Calculated properties

formula; case; functional; remark; result
reduced-density amorphous InGaZnO4 (ρ = 4.75 g cm⁻³); O atom (bonded to 1 In, 1 Ga and 2 Zn at 1.84 to 2.30 Å), pristine, quenched model 3; LAK on r2SCAN geometries; "such values missed their lab check; a learned potential made the glass; the sign means little, as η is near 1"; quadrupole coupling C_Q of ¹⁷O 1.55 MHz
non-crystalline In–Ga–Zn oxide with [In]:[Ga]:[Zn] = 1:4:1; O atom (bonded to 3 Ga at 1.81 to 1.94 Å), pristine, quenched model 2; r2SCAN with semicore states; "such values missed their lab check; a learned potential made the glass"; quadrupole coupling C_Q of ¹⁷O 3.66 MHz
a-In-Zn-O (cation ratio In:Zn = 1:3); "O atom (bonded to 4 Zn; 3.64 Å from the defect) at interstitial H (charge -1; as a hydroxyl; nearest metals Zn at 2.2 Å, Zn at 2.4 Å, Zn at 2.4 Å, In at 2.6 Å and Zn at 2.7 Å)"; r2SCAN meta-GGA; "such values missed their lab check; a learned potential made the glass; it may ionize in a larger cell; metals trap two of the electrons, and in HSE06 such forms are almost never as stable as charge +1; includes a lasting rearrangement of the glass"; "quadrupole coupling C_Q of ¹⁷O -1.78 MHz; field-gradient asymmetry η 0.81"
amorphous In-Ga-Zn oxide (In:Ga:Zn = 1:3:2); "O atom (bonded to 2 Ga and 2 Zn; 2.99 Å from the defect) at an O vacancy holding one H (charge -1; as H on metal; the missing O was bonded to 1 In, 1 Ga and 1 Zn; nearest metals Zn at 1.5 Å, Ga at 1.6 Å, In at 2.4 Å, Ga at 3.1 Å and Zn at 3.3 Å)"; r2SCAN meta-GGA; "such values missed their lab check; a learned potential made the glass; the structure isn't a minimum in HSE06; metals trap two of the electrons, and in HSE06 such forms are almost never as stable as charge +1"; "quadrupole coupling C_Q of ¹⁷O -1.82 MHz; field-gradient asymmetry η 0.64"
non-crystalline In–Ga–Zn oxide with [In]:[Ga]:[Zn] = 2:1:1; O atom (bonded to 2 In and 1 Zn at 1.90 to 2.06 Å), pristine, quenched model 1; HSE06 on r2SCAN geometries; "such values missed their lab check; a learned potential made the glass"; quadrupole coupling C_Q of ¹⁷O 5.01 MHz
non-crystalline In–Ga–Zn oxide with [In]:[Ga]:[Zn] = 1:3:6; "O atom (neighbours Zn at 1.96 Å (which has 4 O), In at 2.05 Å (5 O), Zn at 2.09 Å (5 O), Zn at 2.27 Å (4 O); 2.55 Å from the defect) at interstitial H (charge -1; as H on metal; nearest metals Zn at 1.6 Å, Zn at 1.7 Å, Ga at 2.3 Å, Zn at 2.8 Å and In at 3.1 Å)"; HSE06 on r2SCAN geometries; "such values missed their lab check; a learned potential made the glass; usually not the lowest form at this charge"; "quadrupole coupling C_Q of ¹⁷O -3.74 MHz; field-gradient asymmetry η 0.50"
amorphous In-Ga-Zn oxide (In:Ga:Zn = 2:1:2); "O atom (bonded to 3 Zn; 3.30 Å from the defect) at an O vacancy holding one H (charge -1; as H on metal; the missing O was bonded to 2 In and 2 Zn; nearest metals In at 2.2 Å, In at 2.2 Å, Zn at 2.5 Å, Zn at 2.9 Å and Zn at 3.0 Å)"; HSE06 on r2SCAN geometries; "such values missed their lab check; a learned potential made the glass; it may ionize in a larger cell; metals trap two of the electrons, and in HSE06 such forms are almost never as stable as charge +1; includes a lasting rearrangement of the glass"; quadrupole coupling C_Q of ¹⁷O 5.27 MHz
am-Ga2O3; "O atom (bonded to 3 Ga; 3.46 Å from the defect) at an O vacancy (charge 0; the missing O was bonded to 4 Ga; nearest metals Ga at 1.5 Å, Ga at 1.8 Å, Ga at 2.3 Å, Ga at 2.3 Å and Ga at 3.4 Å)"; HSE06 on r2SCAN geometries; "such values missed their lab check; a learned potential made the glass"; quadrupole coupling C_Q of ¹⁷O 5.57 MHz
non-crystalline In–Ga–Zn oxide with [In]:[Ga]:[Zn] = 4:2:3; "O atom (bonded to 3 In; 3.66 Å from the defect) at an O vacancy holding one H (charge -1; as H on metal; the missing O was bonded to 1 In, 1 Ga and 1 Zn; nearest metals Zn at 1.8 Å, In at 1.8 Å, In at 2.8 Å, In at 2.9 Å and Ga at 3.1 Å)"; LAK on r2SCAN geometries; "such values missed their lab check; a learned potential made the glass; metals trap two of the electrons, and in HSE06 such forms are almost never as stable as charge +1; the sign means little, as η is near 1"; quadrupole coupling C_Q of ¹⁷O -3.85 MHz
non-crystalline In–Ga–Zn oxide with [In]:[Ga]:[Zn] = 3:2:1; "O atom (bonded to 1 In, 1 Ga and 2 Zn; to 1 In, 1 Ga and 1 Zn without the defect; 2.77 Å from the defect) at interstitial H (charge -1; as a hydroxyl; nearest metals Zn at 2.3 Å, Ga at 2.5 Å, In at 2.7 Å, In at 2.7 Å and In at 2.7 Å)"; HSE06 on r2SCAN geometries; "such values missed their lab check; a learned potential made the glass; it may ionize in a larger cell; metals trap two of the electrons, and in HSE06 such forms are almost never as stable as charge +1; includes a lasting rearrangement of the glass"; quadrupole coupling C_Q of ¹⁷O 3.04 MHz
non-crystalline In–Ga–Zn oxide with [In]:[Ga]:[Zn] = 1:1:4; "O atom (bonded to 1 In, 1 Ga and 1 Zn; to 1 In, 1 Ga and 2 Zn without the defect; 1.62 Å from the defect) at interstitial H (charge +1; as a hydroxyl; nearest metals Zn at 2.3 Å, Ga at 2.4 Å, Ga at 2.7 Å, Zn at 2.8 Å and Zn at 3.2 Å)"; HSE06 on r2SCAN geometries; "such values missed their lab check; a learned potential made the glass; includes a lasting rearrangement of the glass"; quadrupole coupling C_Q of ¹⁷O -2.71 MHz
a-In-Zn-O (cation ratio In:Zn = 5:1); "O atom (bonded to 2 In and 2 Zn; 3.21 Å from the defect) at interstitial H (charge -1; as a hydroxyl; nearest metals Zn at 2.5 Å, In at 2.6 Å, In at 2.8 Å, In at 2.9 Å and In at 2.9 Å)"; HSE06 on r2SCAN geometries; "such values missed their lab check; a learned potential made the glass; it may ionize in a larger cell; metals trap two of the electrons, and in HSE06 such forms are almost never as stable as charge +1; includes a lasting rearrangement of the glass"; quadrupole coupling C_Q of ¹⁷O 2.42 MHz
non-crystalline In–Ga–Zn oxide with [In]:[Ga]:[Zn] = 10:1:1; "O atom (bonded to 3 In and 1 Ga; 3.21 Å from the defect) at an O vacancy holding one H (charge +1; as H on metal; the missing O was bonded to 3 In; nearest metals In at 2.1 Å, In at 2.2 Å, In at 2.3 Å, In at 3.5 Å and In at 3.8 Å)"; HSE06 on r2SCAN geometries; "such values missed their lab check; a learned potential made the glass"; quadrupole coupling C_Q of ¹⁷O -2.23 MHz
a-In-Zn-O (cation ratio In:Zn = 1:1); "O atom (bonded to 4 In; to 3 In without the defect; 2.94 Å from the defect) at interstitial H (charge -1; as a hydroxyl; nearest metals In at 2.6 Å, In at 2.7 Å, In at 2.7 Å, Zn at 2.9 Å and Zn at 3.1 Å)"; HSE06 on r2SCAN geometries; "such values missed their lab check; a learned potential made the glass; metals trap two of the electrons, and in HSE06 such forms are almost never as stable as charge +1; includes a lasting rearrangement of the glass"; quadrupole coupling C_Q of ¹⁷O -2.80 MHz
amorphous In-Ga-Zn oxide (In:Ga:Zn = 4:1:1); O atom (bonded to 1 In, 1 Ga and 2 Zn at 1.92 to 2.18 Å), defect-free, quenched sample 3; HSE06 on r2SCAN geometries; "such values missed their lab check; a learned potential made the glass"; quadrupole coupling C_Q of ¹⁷O -1.90 MHz
a-In-Ga-O (cation ratio In:Ga = 1:1); O atom (bonded to 3 In and 1 Ga at 2.00 to 2.40 Å), pristine, quenched model 2; r2SCAN meta-GGA; "such values missed their lab check; a learned potential made the glass"; "quadrupole coupling C_Q of ¹⁷O 3.11 MHz; field-gradient asymmetry η 0.82"
a-In-Ga-O (cation ratio In:Ga = 3:1); O atom (bonded to 4 In at 2.12 to 2.50 Å), pristine, quenched model 3; r2SCAN with semicore states; "such values missed their lab check; a learned potential made the glass"; quadrupole coupling C_Q of ¹⁷O 3.01 MHz
a-In-Ga-O (cation ratio In:Ga = 2:1); "O atom (bonded to 2 In and 2 Ga; 3.04 Å from the defect) at an O vacancy holding one H (charge +1; as H on metal; the missing O was bonded to 2 In and 1 Ga; nearest metals In at 2.0 Å, In at 2.1 Å, Ga at 2.8 Å, In at 3.1 Å and Ga at 3.2 Å)"; LAK on r2SCAN geometries; "such values missed their lab check; a learned potential made the glass; includes a lasting rearrangement of the glass"; quadrupole coupling C_Q of ¹⁷O 4.39 MHz
am-In2O3; O atom (bonded to 4 In at 2.06 to 2.32 Å), pristine, quenched model 3; HSE06 on r2SCAN geometries; "such values missed their lab check; a learned potential made the glass"; quadrupole coupling C_Q of ¹⁷O -1.54 MHz
a-Ga-Zn-O (cation ratio Ga:Zn = 5:1); "O atom (bonded to 2 Ga; 3.23 Å from the defect) at an O vacancy holding one H (charge +1; as H on metal; the missing O was bonded to 3 Ga; nearest metals Ga at 1.7 Å, Ga at 1.8 Å, Ga at 2.2 Å, Ga at 3.5 Å and Ga at 3.5 Å)"; HSE06 on r2SCAN geometries; "such values missed their lab check; a learned potential made the glass"; quadrupole coupling C_Q of ¹⁷O -5.48 MHz
non-crystalline In–Ga–Zn oxide with [In]:[Ga]:[Zn] = 2:3:1; "O atom (neighbours Ga at 1.88 Å (which has 4 O), Zn at 1.94 Å (4 O), In at 2.33 Å (5 O); 1.53 Å from the defect) at an O vacancy (charge +2; the missing O was bonded to 2 In, 1 Ga and 1 Zn; nearest metals Ga at 1.7 Å, Zn at 2.1 Å, In at 2.4 Å, In at 2.5 Å and In at 3.5 Å)"; LAK on r2SCAN geometries; "such values missed their lab check; a learned potential made the glass; includes a lasting rearrangement of the glass"; "quadrupole coupling C_Q of ¹⁷O 3.75 MHz; field-gradient asymmetry η 0.78"
amorphous Ga-Zn oxide (Ga:Zn = 1:2); "O atom (bonded to 4 Zn; 3.82 Å from the defect) at an O vacancy holding two H (charge +2; as one H on metal and a hydroxyl; the missing O was bonded to 2 Ga and 1 Zn; nearest metals Ga at 1.8 Å, Ga at 1.9 Å, Zn at 2.3 Å, Zn at 2.7 Å and Zn at 3.6 Å)"; HSE06 on r2SCAN geometries; "such values missed their lab check; a learned potential made the glass; the sign means little, as η is near 1"; quadrupole coupling C_Q of ¹⁷O -2.89 MHz
non-crystalline In–Ga–Zn oxide with [In]:[Ga]:[Zn] = 1:2:1; "O atom (bonded to 2 Ga and 2 Zn; 3.65 Å from the defect) at an O vacancy holding one H (charge -1; as H on metal; the missing O was bonded to 1 In, 2 Ga and 1 Zn; nearest metals Ga at 1.8 Å, In at 2.0 Å, In at 2.2 Å, Zn at 2.5 Å and In at 3.2 Å)"; HSE06 on r2SCAN geometries; "such values missed their lab check; a learned potential made the glass; the structure isn't a minimum in HSE06; metals trap two of the electrons, and in HSE06 such forms are almost never as stable as charge +1; the sign means little, as η is near 1"; quadrupole coupling C_Q of ¹⁷O 3.84 MHz
non-crystalline In–Ga–Zn oxide with [In]:[Ga]:[Zn] = 3:1:1; "O atom (bonded to 2 In and 2 Ga; 3.02 Å from the defect) at an O vacancy holding one H (charge -1; as H on metal; the missing O was bonded to 2 In and 2 Zn; nearest metals Ga at 1.6 Å, In at 1.6 Å, Zn at 2.1 Å, Ga at 3.2 Å and Zn at 3.4 Å)"; HSE06 on r2SCAN geometries; "such values missed their lab check; a learned potential made the glass; it may ionize in a larger cell; metals trap two of the electrons, and in HSE06 such forms are almost never as stable as charge +1"; quadrupole coupling C_Q of ¹⁷O 3.61 MHz
amorphous In-Ga-Zn oxide (In:Ga:Zn = 2:1:3); "O atom (bonded to 1 In and 2 Zn; to 2 In and 2 Zn without the defect; 3.07 Å from the defect) at an O vacancy (charge +2; the missing O was bonded to 2 In and 2 Zn; nearest metals Zn at 2.5 Å, Zn at 2.5 Å, In at 2.5 Å, In at 3.0 Å and Zn at 3.1 Å)"; r2SCAN meta-GGA; "such values missed their lab check; a learned potential made the glass"; "quadrupole coupling C_Q of ¹⁷O 3.83 MHz; field-gradient asymmetry η 0.48"